* AlN [P63mc, no. 186], wurtzite structure, in uniaxial strain normal to (10-10), lateral lattice held: DFT-r2SCAN P-wave modulus M at small strain 412 GPa
* Al2O3 [R-3c, no. 167], corundum-type structure, in uniaxial strain normal to (0001), lateral lattice held: DFT-r2SCAN P-wave modulus M at small strain 509 GPa
* RuAl [Pm-3m], in uniaxial strain normal to (100), lateral lattice held: DFT-r2SCAN P-wave modulus M at small strain 344 GPa
* Ta [Im-3m, no. 229], in uniaxial strain normal to (110), lateral lattice held: DFT-r2SCAN P-wave modulus M at small strain 295 GPa
* TiN [Fm-3m, no. 225], in uniaxial strain normal to (110), lateral lattice held: DFT-r2SCAN P-wave modulus M at small strain 564 GPa